Task: estimate the HSE06@PBE result for tetragonal BaPb2Sn3O9 [P4/mmm, tetragonal].
Answer: calculated band gap Eg 2.42 eV

Q: What does GW (G0W0 from PBE) give for trigonal Sc2InN3 [P-3m1, trigonal]?
A: The calculated band gap Eg is 2.05 eV.

Task: estimate the HSE06 result for tetragonal NaLaHf2O6 [P4/mmm, tetragonal].
Answer: calculated band gap Eg 5.13 eV

Q: What does r2SCAN+rVV10 give for a 2D sheet of PtTe?
A: The calculated band gap Eg is 0.00 eV.